First-principles data

Crystal  Case  Theory  Remark  Lower bound on log10(r$_{uptake}$ on Ru(0001) / r$_{uptake}$ on SiOCH) at 150 °C  Upper estimate of log10 of the uptake rate on Ru(0001) relative to SiOCH at 150 °C
bare Ru(0001) against SiOCH (modelled by methylated amorphous SiO$_2$ with 2.8 Si-CH$_3$ and 1.4 OH per nm²)  initial uptake of bis(ethylcyclopentadienyl)ruthenium after the inhibitor chlorotrimethylsilane (100 Pa; a full layer wherever it stays), precursor at 10 Pa  transition-state theory on rev-vdW-DF2//r²SCAN+rVV10 (no better than guessing on published processes)  this method missed its lab check on sticking probabilities; first steps on ideal surfaces, not a film's selectivity; one patch of a glass that a learned potential made; the limits are for a further step that takes 1 s or no time; the slab may have a lower form; this approach missed its lab check on selectivity; uptake on Ru(0001) may be too high; uptake on SiOCH may be too high  19.1  22.0